TiN(001)/HfO₂(010)/TiN(001) heterostructure with HfO₂ in the monoclinic phase, Hf atom (bonded to 4 O at 1.94 to 2.08 Å and 1 F at 2.06 Å; bonded to the added F; 3.4 Å into the monoclinic HfO2(010) from the electrode's outer plane) at interstitial F (2.0 Å into the monoclinic HfO2(010) from the electrode's outer plane) in a stack by PBEsol ΔSCF on r²SCAN geometries (remark: atoms' shifts narrowly missed their lab check; one small model of the interface; the stack has a lower, rebuilt form; includes a wider rearrangement of the stack; atoms move off their sites; a final state screened by an electron from the metal, up to 1 eV under the poorly screened one; the oxide's binding energies are probably too high) -> Hf 4f XPS binding energy difference (solid vs. Fermi level minus gas-phase HfF₄ vs. vacuum level) -7.98 eV
monoclinic HfO2(010) between W(110) electrodes, Hf atom (bonded to 5 O at 2.02 to 2.50 Å and 1 W at 2.92 Å; 2.5 Å into the monoclinic HfO2(010) from the electrode's outer plane) in a stack by r²SCAN ΔSCF (remark: atoms' shifts narrowly missed their lab check; one small model of the interface; a final state screened by an electron from the metal, up to 1 eV under the poorly screened one; the oxide's binding energies are probably too high) -> Hf 4f XPS binding energy difference (solid vs. Fermi level minus gas-phase HfF₄ vs. vacuum level) -9.77 eV
TaN(001)/a-HfO₂/TaN(001) stack, Hf atom (bonded to 6 O at 2.02 to 2.31 Å and 1 N at 2.36 Å; 2.3 Å into the amorphous HfO2 from the electrode's outer plane) in a stack by LAK ΔSCF on r²SCAN geometries (remark: atoms' shifts narrowly missed their lab check; one small model of the interface; a final state screened by an electron from the metal, up to 1 eV under the poorly screened one; the oxide's binding energies are probably too high) -> Hf 4f XPS binding energy difference (solid vs. Fermi level minus gas-phase HfF₄ vs. vacuum level) -7.96 eV